Computed values

We ran r2SCAN+U+rVV10 shifted to the HSE06 gap on potassium vanadium chloride (K$_2$VCl$_6$) in Immm and found that its calculated absorption onset relative to the band gap is 0.45 eV, its photon energy at which the direct absorption coefficient reaches 10 μm⁻¹ is 2.74 eV, its 589 nm absorption coefficient due to k-conserving transitions is 0.00 per μm and its ideal solar conversion efficiency of a 0.5 micron thick PV cell without phonon-assisted absorption is 7.2 %.
When intermetallic Mg$_2$Pd$_9$Sn in P4/mmm is calculated with DFT-r2SCAN, the formation energy from the elements is -0.5 eV/atom.
When intermetallic CaLa$_2$Au$_2$ in P4/mbm is calculated with DFT-r2SCAN, the La 5d electron count per atom (filled states) is 2.4, the occupied La 5d band centre relative to E$_F$ is -1.88 eV, the La 4f electron count per atom (filled states) is 0.2, the occupied La 4f band centre relative to E$_F$ is -1.93 eV, the Au 5d electron count per atom (filled states) is 9.6 and the occupied Au 5d band centre relative to E$_F$ is -4.95 eV.
We ran DFT-r2SCAN on neptunium ruthenium silicide (NpRu$_2$Si$_2$) in I4/mmm and found that its formation energy from the elements is -0.9 eV/atom.